First-principles data

Zr2Ir3In2 [Cm, no. 8] | DFT (r2SCAN) | average volume per atom 18.9 Å^3/atom
Nb2NiAl3 [P63/mmc, no. 194] | PET-OMat-S (machine-learned potential) (remark: without LO-TO splitting) | highest phonon wavenumber at q = 0 (without LO–TO splitting) 516 cm⁻¹
TiV8Mo3 [P3m1, no. 156], Ta substitutional on vanadium (Ta_V) (site 1 of 4), 1 in 24 | hybrid DFT (HSE06) | D(E) averaged from about 0.4 eV below to about 0.4 eV above EF 0.453 states/eV per atom
HfRuNiSi2 [I-4m2, no. 119], neutral Ni antisite on the Hf site (Ni_Hf), 25-atom cell, from the pure elements | DFT-PBEsol | formation energy 2.93 eV
Rh3CoGa4 [P4/mmm, no. 123] | PET-OMat-S (machine-learned potential) | K0 172 GPa
Ti4Co7Ge6 [Im-3m, no. 229], Nb substitutional on Ti (Nb_Ti), 1 in 8 | DFT-PBEsol | substitution energy E_sub 0.85 eV
ordered Hf0.5Zr0.5B2 [P6/mmm, no. 191], (11-20) slab, 4.7 Å film | WC | D(E) averaged from about 0.2 eV below to about 0.2 eV above EF 0.392 states/eV per atom
KTcCl6 [R-3m] | DFT (r2SCAN) | D(E) averaged from about 0.4 eV below to about 0.4 eV above EF 0.900 states/eV per atom
MnCo4Te6 [R-3, no. 148] | DFT (r2SCAN) (remark: not the ground state; doubtful) | K0 75 GPa
kesterite Cu2ZnGeS4 [I-4, no. 82], Re substitutional on Cu (Re_Cu) (site 1 of 2), 1 in 10 | DFT (r2SCAN) | substitution energy E_sub 3.90 eV
Ta2Co6B [Fm-3m] | PBEsol+SOC | D(E) averaged from about 0.2 eV below to about 0.2 eV above EF 0.668 states/eV per atom | maximum site-projected spin moment 0.159 μ_B | maximum absolute site-resolved orbital moment m_orb 0.006 μ_B
ZrIrNi [P21/m, no. 11] | DFT (r2SCAN) | calculated band gap 0.00 eV
MgY3Ag4 [P4/mmm, no. 123], Cu substitutional on Ag (Cu_Ag), 1 in 16 | DFT (LDA) | D(E) averaged from about 0.4 eV below to about 0.4 eV above EF 0.759 states/eV per atom
Ru4RhAl5 [P4/mmm, no. 123], (110) slab, 8.4 Å film | DFT (r2SCAN) | work function φ 4.78 eV
MnFe2Ni [P3m1, no. 156], (11-20) slab, 6.1 Å film | DFT-PBEsol (remark: doubtful) | D(E) averaged from about 0.2 eV below to about 0.2 eV above EF 1.042 states/eV per atom | DOS spin polarization near EF -23.72 % | maximum site-projected spin moment 3.804 μ_B
Ta4N5 [I4/m, no. 87], As substitutional on N (As_N) (4-fold site), 1 in 20 | DFT (r2SCAN) | substitution energy E_sub 4.85 eV
antiperovskite Rb3AuO [Pm-3m, no. 221], neutral H in an interstitial position (H_i), 40-atom cell | DFT-PBEsol (remark: doubtful) | total spin magnetic moment of the cell 1 μ_B
thortveitite-type In2Ge2O7, Cu substitutional on Ge (Cu_Ge), 1 in 6 | MS-B86bl | total spin magnetic moment of the cell 1 μ_B | maximum site-projected spin moment 0.344 μ_B
Hf3Si3N8 [C2], In substituting for Si (site 2 of 2), 1 in 6 | LAK | total spin magnetic moment of the cell 1 μ_B | maximum site-projected spin moment 0.189 μ_B
Ti4C2SSe [P-6m2, no. 187], (11-20) slab, 8.0 Å film | DFT (r2SCAN) | D(E) averaged from about 0.2 eV below to about 0.2 eV above EF 0.515 states/eV per atom
InGaPAs [Pmm2], (010) surface, 18.3 Å film | r2SCAN+rVV10 | VBM depth below vacuum 5.10 eV
In3Ga4AsSb6 [P1, no. 1], neutral In vacancy (V_In) (site 3 of 3), 28-atom cell | DFT (r2SCAN) | mean outward relaxation of the nearest neighbours around the defect -0.421 Å | maximum host-atom displacement 0.474 Å
TiTa2Si2 [P4/mbm], Sb substituting for Si, 1 in 12 | r2SCAN+SOC | D(E) averaged from about 0.4 eV below to about 0.4 eV above EF 0.402 states/eV per atom
FePd3 [I4/mmm, no. 139], (100) slab, 3.8 Å film | BLYP | work function φ 4.33 eV
Y2SiSe [R-3m], (11-20) surface, 8.1 Å film | r2SCAN+rVV10 | calculated band gap 0.00 eV
YAgAl [P-6m2, no. 187], (11-20) slab, 11.4 Å film | hybrid DFT (HSE06) (remark: doubtful: the cells may differ in a second way, such as a distortion that only some of them made, so their differences needn't come from the stated change) | D(E) averaged from about 0.2 eV below to about 0.2 eV above EF 0.510 states/eV per atom
TaNb3Cr3 [P6mm, no. 183] | PET-OMat-S (machine-learned potential) | transverse acoustic velocity vT in polycrystalline form 2.874 km/s | Debye temperature from elastic constants 384.1 K
BaRuIn3 [Pm-3m, no. 221], neutral In vacancy (V_In), 40-atom cell, from the pure elements | r2SCAN+SOC (remark: doubtful: it includes the strain energy of another functional's geometry) | formation energy 2.08 eV
Ru2PtAl3 [Cmmm, no. 65], neutral Al vacancy (V_Al) (14-fold site), 24-atom cell | DFT (r2SCAN) | D(E) averaged from about 0.4 eV below to about 0.4 eV above EF 0.595 states/eV per atom
Fe2Co5Ni2Pd3 [C2/m, no. 12] | DFT-PBEsol | calculated band gap 0.00 eV
NaLiV2S4 [P-3m1, no. 164] | MACE-MPA-0 (machine-learned potential) | average volume per atom 16.0 Å^3/atom
FeCo4Ni8 [C2/m, no. 12] | PET-OMat-S (machine-learned potential) | G_Hill 93.27 GPa | VRH-averaged elastic modulus E 239.1 GPa | Hill-averaged Poisson ratio 0.282 | isotropic aggregate VP 5.854 km/s | transverse acoustic velocity vT in polycrystalline form 3.228 km/s | Debye temperature from elastic constants 483.6 K